Simulation summary

Within r2SCAN+rVV10, a neutral Ca atom on Al's site in clean AlN(10-10) (1.23 nm² cell) is found to have a mean Ca-host bond distance (Ca in the 6th atomic layer) of 2.34 angstrom.